DFT results

formula & case & functional & remark & result \\
\hline
a free-standing (111) film of 6 cation layers cut from monoclinic (P21/c) HfO2 & bare, doped with 1 La for Hf and 1 interstitial H per 49 Å² cell, dopants in the outermost cation layer & LDA on r²SCAN+rVV10 geometries & not checked against measurements & energy to dissolve hexagonal La₂O₃ along with H₂O in the host and precipitate monoclinic HfO₂ -2.058 eV per La; change in vacuum-level discontinuity on dopant incorporation (surface near the dopants minus remote surface) -0.99 eV \\
a free-standing (111) film of 6 cation layers cut from polar orthorhombic (Pca21) Hf0.5Zr0.5O2 & polar axis c, Hf and Zr in alternate planes, 1×2 cell, with 2 × (OH⁻ added on the positive face and H⁺ added on the negative face), doped with 2 La for Hf and 1 O vacancy per 91 Å² cell, dopants in the outermost cation layer at the polarization's positive face & r²SCAN+rVV10 & not checked against measurements; includes a lasting rearrangement of the host & reaction energy for La doping that consumes hexagonal La₂O₃ and yields monoclinic HfO₂ -1.529 eV per La \\
freestanding (1̄11)-oriented monoclinic ZrO₂ (P21/c) thin film with a thickness of 6 cation layers & 2 substitutional La (Zr site, second cation layer) and 1 V_O per 44 Å² supercell, clean slab & one-shot HSE06 on r²SCAN+rVV10 orbitals and geometries & not checked against measurements; includes a move of the O vacancy to the surface & reaction energy for La doping that consumes hexagonal La₂O₃ and yields monoclinic ZrO₂ 0.513 eV per La \\